According to PBE, Ba<sub>4</sub>Bi<sub>2</sub>S in I-42d has a ρ<sub>calc</sub> of 5.80 g/cm^3, a decomposition energy ΔE<sub>d</sub> (compound minus competing phases) of 48 meV per atom and an E<sub>coh</sub> per atom of 3.48 eV per atom.
At the r2SCAN level, NaLi2N3 in Pmmm shows a cell volume per atom of 10.9 A^3/atom.
According to r2SCAN, LiMn<sub>2</sub>Ge in P4/mmm has a largest atomic magnetic moment of 3.87 μB, a spontaneous magnetization of 0.00 T, a magnitude of the spin polarisation P at the Fermi energy of 0.0 % and a FM stabilisation energy against the most favourable competing order of -129.2 meV per magnetic atom.
At the DD-RSH-CAM with spin-orbit coupling level, Tl2CdF4 in I4/mmm shows a theoretical band-gap energy of 6.33 eV.
At the r2SCANh level, Na2Cd4S5 in I-4 shows a theoretical lowest direct bandgap of 2.42 eV, a ρ<sub>calc</sub> of 3.99 g/cm^3 and a decomposition energy ΔE<sub>d</sub> (compound minus competing phases) of 63 meV per atom.
At the r2SCAN+rVV10 level, Rb<sub>2</sub>GeTe<sub>5</sub> in I4/mcm shows a ρ<sub>calc</sub> of 5.14 g/cm^3, a decomposition energy ΔE<sub>d</sub> (compound minus competing phases) of 0 meV per atom and an E<sub>coh</sub> per atom of 2.87 eV per atom.
According to DD-r2SCANH with spin-orbit coupling, Ag<sub>2</sub>CuPS<sub>4</sub> in Pmn2<sub>1</sub> has a bandgap difference (lowest direct − fundamental, DD-r2SCANH) of 0.00 eV.
According to r2SCAN+rVV10, Yb<sub>2</sub>InBr<sub>5</sub> in I4/mcm has a ρ<sub>calc</sub> of 6.31 g/cm^3, a decomposition energy ΔE<sub>d</sub> (compound minus competing phases) of 64 meV per atom and an E<sub>coh</sub> per atom of 3.61 eV per atom.
At the r2SCANh level, zinc thioaluminate (ZnAl<sub>2</sub>S<sub>4</sub>) in I-4 shows a total magnetic moment per atom of 0.00 Bohr magnetons per atom.
At the r2SCAN level, Heusler Pd<sub>2</sub>MnAl shows a heat of formation of -0.72 eV per atom.
At the PBEsol level, Ti<sub>5</sub>MoSb<sub>2</sub> in Pmmm shows a heat of formation of -0.40 eV per atom.
According to r2SCAN, alpha-BaZn<sub>2</sub>As<sub>2</sub> in Pnma has a ρ<sub>calc</sub> of 5.99 g/cm^3, a decomposition energy ΔE<sub>d</sub> (compound minus competing phases) of -113 meV per atom and an E<sub>coh</sub> per atom of 2.98 eV per atom.
According to r2SCAN, Pt<sub>2</sub>MnGa in I4/mmm has a largest atomic magnetic moment of 3.99 μB, a spontaneous magnetization of 0.87 T, a magnitude of the spin polarisation P at the Fermi energy of 18 % and a FM stabilisation energy against the most favourable competing order of 48 meV per magnetic atom.
At the r2SCAN+U level, Li<sub>4</sub>Fe<sub>5</sub>MoO<sub>10</sub> in P-1 shows a cell volume per atom of 9.6 A^3/atom.
According to r2SCAN, SrCeN<sub>2</sub> in P4/mmm has a total magnetic moment per atom of 0.00 Bohr magnetons per atom.
According to r2SCAN, Li<sub>2</sub>Ni<sub>12</sub>P<sub>7</sub> in P-6 has a heat of formation of -0.61 eV per atom.
At the HSE06 level, La<sub>2</sub>LuCl<sub>9</sub> in P321 shows a theoretical band-gap energy of 6.50 eV.
At the HSE06 level, Tl<sub>2</sub>CdSnTe<sub>4</sub> in I-42m shows a theoretical lowest direct bandgap of 1.12 eV, a ρ<sub>calc</sub> of 7.03 g/cm^3 and a decomposition energy ΔE<sub>d</sub> (compound minus competing phases) of -23 meV per atom.
According to HSEsol, cesium lead tribromide (CsPbBr<sub>3</sub>) in C2/m has a total magnetic moment per atom of 0.00 Bohr magnetons per atom.
According to r2SCAN+U, CrIrF<sub>6</sub> in R-3 has a ρ<sub>calc</sub> of 6.29 g/cm^3 and a decomposition energy ΔE<sub>d</sub> (compound minus competing phases) of 10 meV per atom.
According to r2SCAN, Rb<sub>2</sub>Be<sub>2</sub>O<sub>3</sub> in P2<sub>1</sub>/c has a total magnetic moment per atom of 0.00 Bohr magnetons per atom.
At the r2SCAN level, magnesium dimolybdate (MgMo<sub>2</sub>O<sub>7</sub>) in P4<sub>2</sub>/m shows a total magnetic moment per atom of 0.00 Bohr magnetons per atom.
At the r2SCAN level, Fr<sub>2</sub>GeH<sub>6</sub> in R3m shows a total magnetic moment per atom of 0.00 Bohr magnetons per atom.
According to r2SCAN+rVV10, C20Sb3O2F5 in P1 has a cell volume per atom of 11.9 A^3/atom.